ωB97M-V without VV10//ωB97X-D3(BJ) run on gaseous PCl4, name: phosphorus tetrachloride finished: dipole moment μ = 0.59 D
ωB97M-V without VV10//ωB97X-D3(BJ) run on gaseous Se(iPr)Cl, name: chloro(isopropyl)selenium finished: dipole moment μ = 2.44 D